First-principles data

* Ba2 Cu1 O4 Sc1 in P4/mmm, no. 123: r²SCAN rigidity modulus 39 GPa, modulus of elasticity in tension 103 GPa
* Co3Ir2 in C2/m: r²SCAN rigidity modulus 103 GPa, modulus of elasticity in tension 267 GPa
* BaIn6Sn in P4/mmm: r²SCAN rigidity modulus 13 GPa, modulus of elasticity in tension 34 GPa
* LuCoSn in Pnma: r²SCAN rigidity modulus 52 GPa, modulus of elasticity in tension 128 GPa